Ga2Se4Zr in R3m
functional: HSE06
heat of formation: -1.06 eV atom⁻¹

Cu3Mg (10-14) surface in R-3m
functional: r2SCAN
specific surface energy: 1.44 J m⁻²